First-principles data

the Ag-Zn-Sn compound Ag12ZnSn3 (P4/mmm) was studied in r²SCAN, where its Drude plasma energy ħΩ_p equals 6.88 eV, its Fermi-surface rms average of vF equals 10.8 ×10⁵ m/s, its ρλ equals 11.7 ×10⁻¹⁶ Ω m², its min. plasma freq. equals 6.57 eV, its ωp,max equals 7.03 eV and its ρλ product along the best axis equals 11.2 ×10⁻¹⁶ Ω m².
Within HSE06, hafnium(II) chloride (P2_1/m) is found to have a calculated band gap of 1.3 eV.
Within r²SCAN, Zr10CrSb4As (I422) is found to have a mean Bader effective charge QB of Zr of 0.97 e, a mean Bader effective charge QB of Cr of -1.04 e, a mean Bader effective charge QB of Sb of -1.72 e and a mean Bader effective charge QB of As of -1.84 e.
the barium yttrium selenide BaY2Se3 (P-3m1) was studied in r²SCAN+rVV10, where its mean Bader effective charge QB of Ba equals 1.23 e, its mean Bader effective charge QB of Y equals 1.75 e and its mean Bader effective charge QB of Se equals -1.58 e.
the Ni-Zn-Ga compound Ni6ZnGa5 (Cmmm) was studied in r²SCAN, where its mean Bader basin volume V_Bader of Ni equals 12.0 Å³, its mean Bader basin volume V_Bader of Zn equals 11.1 Å³ and its mean Bader basin volume V_Bader of Ga equals 11.8 Å³.
Within r²SCAN, antiperovskite Mn3PdN is found to have an unscreened free-carrier plasma energy ħω_p of 3.12 eV, an energy of the lowest plasmon mode of 10.83 eV, a solar absorptance αs (opaque) of 49 %, a light transmittance τv of a 10 nm layer of 30 % and an avg. Im ε_inter for λ from 800 to 2500 nm of 28.
Within r²SCAN, Ni3Cu3Zn2 (Pmmm) (remark: metallic, and in good metals electrons carry most of the heat) is found to have a bulk modulus divided by modulus of rigidity of 2.56, a speed of sound (longitudinal) of 5.40 km s⁻¹, a shear-wave speed cs of 2.74 km s⁻¹, a Debye velocity of 3.07 km s⁻¹, a TD of 406 K and a minimum phonon thermal conductivity of 1.2 W m⁻¹ K⁻¹.
K4RhSbCl12 (P4/mmm) was studied in r²SCAN+rVV10, where its mean Bader basin volume V_Bader of K equals 21.5 Å³, its mean Bader basin volume V_Bader of Rh equals 13.1 Å³, its mean Bader basin volume V_Bader of Sb equals 12.1 Å³ and its mean Bader basin volume V_Bader of Cl equals 29.5 Å³.